At the HISS level, HfSiO₄/Si(001) interface with a nearby oxygen vacancy (interface 2 (lower Si (001) face vs. HfSiO₄), 0.7 Å into a-HfSiO₄, site with bonds to 2 Hf and 1 Si) (remark: one site in one model; not converged with the cell's size; a lower structure may be missing; the same calculation in HSE06 missed its lab check) shows an effective correlation energy U (charge +1) of -0.12 eV.

At the rev-vdW-DF2 level, C₆H₆* on Pt(111) (remark: this method missed its lab check on binding energies) shows a harmonic free energy of adsorption at 10 Pa (200 °C) of -0.70 eV, a harmonic free energy of adsorption at 10 Pa (300 °C) of -0.42 eV and a harmonic free energy of adsorption at 10 Pa (400 °C) of -0.14 eV.

At the r2SCAN+rVV10 on rescaled rev-vdW-DF2 geometries level, a single Ni dopant replacing a host atom 4.4 Å under the Ru(101̄1) surface (remark: the same calculation in rev-vdW-DF2 missed its lab check on pure metals) shows a substitution energy (Ni taken from ferromagnetic solid Ni, Ru returned to solid Ru) of 0.45 eV.

According to HSE06+D3(BJ)//r2SCAN+rVV10, Fe_6 on unpassivated Si(100) p(2×2) (buckled-dimer reconstruction) (most stable structure located, not reacted with the substrate) (remark: the same calculation in r2SCAN+rVV10 missed its lab check; an atom lies within the surface; the lowest form lies wholly beneath the top layer; the intact adatom is only metastable; another search's cluster is lower in this method; a larger cell may hold a lower, longer shape; the program warned about an electronic state; its magnetic state differs between methods; the flat form isn't level) has a binding energy per atom against isolated adatoms (positive if bound) of 0.13 eV.

At the DFT-r2SCAN level, a complex of Cu at an interstitial site and Zr replacing Si in α-quartz SiO₂ [P3₂21] (energetically preferred configuration in each charge state) (remark: not checked against measurements) shows a relaxation volume (charge +1, Fermi level at the valence band top) of 27.1 Å³, a relaxation volume (charge +1, Fermi level at the conduction band bottom) of 42.1 Å³, a slope of the formation energy with tensile biaxial strain in the (001) plane (charge +1, Fermi level at the valence band top) of -122 meV/%, a slope of the formation energy with tensile strain under uniaxial stress along [100] (charge +1, Fermi level at the valence band top, minimum over orientations) of -83 meV/% and a slope of the formation energy with tensile strain under uniaxial stress along [100] (charge +1, Fermi level at the valence band top, maximum over orientations) of 14 meV/%.

According to DD-PBE0 on HSE06 geometries, Mn replacing Si in sinoite (Si₂N₂O) (charge -2, spin 5/2, about C1 symmetry, nucleus: Mn with 1 O at 1.92 Å and 3 N at 1.99 to 2.02 Å, part of the defect and with the most spin) (remark: not checked against measurements) has a quadrupole coupling eQVzz/h of ⁵⁵Mn of -30.6 MHz.

According to LAK + Landauer transport, Ti on the Si site at the (011) twin boundary in MnP-type NiSi (boundary loaded with 1.51 solute atoms per nm²) (remark: the same calculation in r2SCAN missed its lab check on pure metals' clean boundaries; the solute hardly binds there; the solute's site lies off the boundary plane; may not be converged) has a specific resistance added to the clean boundary's of 0.050 fΩ m², a specific resistance of 1.93 fΩ m², a mean electron reflection probability of 51.9 % and a Landauer conductance per area of 0.2689 ×10¹⁵ S/m².

According to PBEsol ΔSCF on r2SCAN+rVV10 geometries, a surface Ga atom (bonded to 3 O, and to N of the adsorbate; 0.2 Å below the adsorbate-free surface's top heavy atom; one of 3 alike) beside intact adsorbed HfCp(NMe2)3 on bare β-Ga2O3(010) (coverage 0.73 per nm²) (remark: its lab check passed, but had no case like this; the surface is metastable, as it has a lower form; partly dissociated, with a bond stretched by over 18%; its calibration, in a metal, may not carry over; a bond of the surface opens) has a core-level Ga 2p3/2 binding energy (from the vacuum level of the adsorbate-free surface, calibrated to one measured line) of 1122.77 eV.

According to DFT-r2SCAN, cleavage along a (111) plane doped with N at Si sites in CoSi₂ [Fm3̄m] (fluorite-type structure, 2.05 N per nm² (1 per 4 primitive surface cells), charge-neutral cell, cleaved between atomic planes 1.53 Å apart, Si-terminated on both sides) (remark: not checked against measurements; r2SCAN probably overstates the clean faces' magnetism) has a change in the rigid work of separation per N atom (from the pure crystal's) of -0.05 eV, a peak traction (in rigid separation) of 31.4 GPa and a relative change in the peak traction (from the pure crystal's) of 2.1 %.

At the DFT-r2SCAN level, the W-decorated Σ7(321)/[1̄11] STGB in fcc-Ir (boundary loaded with 1.21 solute atoms per nm²) (remark: this method missed its lab check; the solute's site lies off the boundary plane) shows a segregation energy from its most stable site in bulk Ir (negative if bound) (most stable site) of -0.01 eV.

According to r2SCAN+rVV10, a C atom (in C5H5; bonded to H and 2 C, and to Ti of the surface; one of 5 alike) of reacted TiCp(NMe2)3 (split into C6H18N3Ti (on Si and Ti) and C5H5 (on Ti)) on clean (001) face of TiSi₂ in the C54 structure (θ = 0.64 nm⁻²) (remark: the thin slab distorts; the surface is metastable, as it has a lower form; other products may be lower) has a bond length C-H of 1.08 Å, a shortest bond length C-C of 1.41 Å, a longest bond length C-C of 1.42 Å, a bond length C-Ti (to the surface) of 2.42 Å and a height above the adsorbate-free surface's top heavy atom of 2.5 Å.

At the HSE06 ΔSCF on r2SCAN+rVV10 geometries level, a Si atom (in a molecule with no bond to the surface; bonded to 3 H and N; one of 3 alike) of intact adsorbed trisilylamine on amorphous Al₂O₃ with 7.2 OH groups/nm² (θ = 0.90 nm⁻²) (remark: its lab check passed, but had no case like this; one small patch, and a learned potential made the glass; the surface is metastable, as it has a lower form) shows a core-level Si 2p3/2 binding energy (from the vacuum level of the adsorbate-free surface, calibrated to one measured line) of 105.86 eV.

At the HSE06 on r2SCAN geometries level, an O atom (bonded to 2 Ga and 1 Zn; 3.74 Å from the defect) at an O vacancy with one H 3.7 Å away (charge +1; as H on metal; the missing O was bonded to 3 In and 2 Zn; the metals nearest to the vacant site are Zn at 2.2 Å, In at 2.2 Å, In at 2.3 Å, In at 2.5 Å and Zn at 2.5 Å) in amorphous In-Ga-Zn-O (In:Ga:Zn = 2:1:3) (remark: such values missed their lab check; a learned potential made the glass) shows a quadrupole coupling C_Q of ¹⁷O of 5.53 MHz.

According to HSE06 ΔSCF on r2SCAN geometries, Al on La's site next to Zr on La's site in hexagonal La2O3 [P-3m1] (charge +1, atom: O with 1 Al at 1.80 Å, 1 Zr at 2.14 Å and 2 La at 2.47 Å, 1.8 Å from the defect) (remark: such values missed their lab check) has a core-level O 1s binding-energy shift (relative to the same site in the perfect crystal) of 0.93 eV and a core-level O 1s binding-energy shift (relative to the mean over O's sites in the perfect crystal) of 1.06 eV.

According to rev-vdW-DF2//r2SCAN+rVV10, the reaction N-TiI3* + NH3 → N-TiI2(NH2)* + HI (co-reactant's ligand exchange; following N-H* + TiI4 → N-TiI3* + HI; the grafted Ti is bonded to one N and two NH of the surface) on TiN(111), with a full layer of NH in the places of the next N (surface supercell of 0.93 nm²) (remark: r2SCAN+rVV10 missed its lab check on barriers; a higher saddle may lie on the way; the reference surface isn't in its lowest form) has an activation barrier (from the adsorbed state) of 1.79 eV, a transition-state energy (relative to the separated reactants) of 1.06 eV, a reverse barrier (from an intermediate) of 0.27 eV and an overall barrier (largest rise from any state to a later one, desorption included) of 1.94 eV.

According to DFT-r2SCAN, the recoil ejection of Cl from the surface of clean amorphous InGaZnO₄ after addition of HCl at 6.0 nm⁻² (Cl atom 0.59 Å below the topmost atom, with 1 Cl-Zn bond to the surface, recoil along the outward surface normal, 1.16 nm² cell, 0 K) (remark: not checked against measurements; a learned potential made the glass) has a frozen-atom removal energy (to take neutral Cl far away with every atom frozen) of 4.73 eV.